Simulation summary

Ir(cyclo[CH₂CHCHCHCHCH])(EtCp)* ⟶ Ir(EtCp)* + cyclo[CH₂CHCHCHCHCH]* over iridium(100) / rev-vdW-DF2 (remark: this method missed its lab check; an adsorbate's ring lies on the surface, and has nearly left its metal) / transition-state energy relative to the adsorbed reactant 0.81 eV
loss of one F atom from adsorbed SiFCH₃ to the surface, forming SiCH₃* and F*, on Si-terminated Mo₅Si₃(110) / RPBE//rev-vdW-DF2 / transition-state energy relative to the adsorbed reactant 0.83 eV